Calculated properties

loss of one F atom from adsorbed SiHF to the Co/Si-terminated CoSi2(110) surface, leaving SiH* and F* | rev-vdW-DF2 | F-Si distance in the transition state (breaking bond): 1.97 Å | magnitude of the transition state's imaginary frequency (rigid slab): 128 cm-1 | net Bader charge on the adsorbate in the transition state: -0.41 e | zero-point correction to the forward barrier: -0.04 eV